Calculated properties

| crystal | method | remark | minimum Ir-Ir bond length between adsorbate and surface [Å] | d_min(C–Ir), adsorbate C to surface Ir [Å] | maximum Ir-C bond length within the adsorbate [Å] | largest C-C bond length inside the adsorbate [Å] | carbon–hydrogen bond length in the adsorbate [Å] |
|---|---|---|---|---|---|---|---|
| Ir(cyclo[CCHCHCHCH])(C2H4)2 on Ir(100) | rev-vdW-DF2 | an adsorbate's ring lies on the surface, and has nearly left its metal | 2.61 | 2.05 | 2.17 | 1.52 | 1.16 |